Simulation summary

r²SCAN run on β-MoSi2 (P6222), interstitial Ag finished: nearest-neighbour distance d_NN of Ag (neighbour: Si), charge +1 = 2.20 Å